{"compound": "slab of Ge(111) whose top-layer atoms are each capped with one H", "system": "etch step (*Ge)SiH2(OH) → *GeH + SiH(OH)(g) (SiH(OH) leaving), periodic slab with a lateral area of 1.25 nm²", "method": "HSE06-D3(BJ)//r²SCAN+rVV10", "remark": "r2SCAN+rVV10 missed its lab check on barriers; the products lie above the transition state; the saddle covers only part of the step", "activation energy Ea [eV]": 2.11, "maximum energy increase from any state to any later state along the reaction path, counting desorption [eV]": 2.59}
{"compound": "hydroxylated monoclinic ZrO2(001), with 7.5 bridging OH per nm²", "system": "reaction O-H* + O-Ta(NMe2)4* → (O)2Ta(NMe2)3* + HNMe2 (later ligand exchange; following O-H* + Ta(NMe2)5 → O-Ta(NMe2)4* + HNMe2; the grafted Ta is bonded to two O of the surface), 1.07 nm² cell", "method": "rev-vdW-DF2//r²SCAN+rVV10", "remark": "r2SCAN+rVV10 missed its lab check on barriers", "energy barrier [eV]": 0.02, "ΔE‡_rev (adsorbed products → TS) [eV]": 0.57}
{"compound": "In0.5Ga0.5As(110) (clean surface)", "system": "etch step *AsH + HBr(g) → Br (on 1 In) + *AsH-H (HBr splitting its H-Br bond; once the site has reacted with 1 HBr), periodic slab with a lateral area of 1.46 nm²", "method": "HSE06-D3(BJ)//r²SCAN+rVV10", "remark": "not checked against measurements; a barrierless path may exist; a lower path may exist; the alloy is an ordered stand-in", "ΔE‡ relative to the adsorbed reactants [eV]": 0.89, "transition state energy ETS referenced to the free reactants [eV]": 0.13, "activation energy of the reverse reaction [eV]": 0.75}
{"compound": "diamond(111), with one H on each top C atom", "system": "etch step (*C)2CH2 → the surface without it + CH2(g) (CH2 leaving; once the site has reacted with 1 H2), 0.88 nm² cell", "method": "HSE06-D3(BJ)//r²SCAN+rVV10", "remark": "r2SCAN+rVV10 missed its lab check on barriers; a spin crossing wasn't calculated; the path was followed in a higher electronic state", "activation energy Ea [eV]": 4.46, "ΔE‡_rev (adsorbed products → TS) [eV]": 0.42, "maximum energy increase from any state to any later state along the reaction path, counting desorption [eV]": 4.46}
{"compound": "zb-ZnS(110), bare", "system": "etch step SF6(g) → F and SF5, at the surface (SF6 breaking its S-F bond), lateral cell area of 1.22 nm²", "method": "r²SCAN+rVV10", "remark": "not checked against measurements; a lower path may exist; no saddle was found; other bonds change too", "intrinsic barrier from the adsorbed state [eV]": 1.82, "overall activation energy, taken as the largest climb from any state to a later one [eV]": 1.82}
{"compound": "(101)-oriented alpha-cristobalite SiO2 with a silanol number of 4.9 OH/nm2 (all single silanols)", "system": "reaction O-AlMe2* + Me2NNH2 → O-AlMe(NHNMe2)* + CH4 (co-reactant's ligand exchange; following O-H* + AlMe3 → O-AlMe2* + CH4; the grafted Al is bonded to one O and one OH of the surface), periodic cell with a 1.63 nm² cross section", "method": "rev-vdW-DF2//r²SCAN+rVV10", "remark": "r2SCAN+rVV10 missed its lab check on barriers", "barrier height ΔE‡ referenced to the adsorbed reactant state [eV]": 0.72, "transition state energy ETS referenced to the non-interacting reactants [eV]": -0.42, "ΔE‡_rev (adsorbed products → TS) [eV]": 0.55}
{"compound": "clean (11-20)-oriented InN surface", "system": "reaction Al(CH3)3(g) → Al(CH3)2* + CH3* (dissociative adsorption; Al(CH3)2 goes to the N atom and CH3 to the In atom) at two bonded surface atoms (bare In and bare N), 1.40 nm² slab cell", "method": "ωB97M-V//r²SCAN+rVV10", "remark": "r2SCAN+rVV10 missed its lab check on barriers; the saddle covers only part of the step; the saddle may be that of another motion", "forward reaction barrier from the adsorbed state [eV]": 0.43, "relative energy of the transition state (zero = separated reactants) [eV]": -2.51, "reverse reaction barrier [eV]": 0.22}
{"compound": "clean wurtzite ZnO(10-10) surface", "system": "reaction SiCl3* → SiCl2* + Cl* (further dissociation; following Si2Cl6 → SiCl3* + SiCl3*; the grafted Si is bonded to one O of the surface; SiCl3 = trichlorosilyl), 1.34 nm² slab cell", "method": "r²SCAN+rVV10", "remark": "not checked against measurements", "energy barrier [eV]": 0.45, "reverse reaction barrier [eV]": 1.17}